Simulation summary

Calculations on NbWSe4 (niobium tungsten selenide) [Cmmm, no. 65] with DFT-PBE yield a ΔEf of -0.36 eV/atom.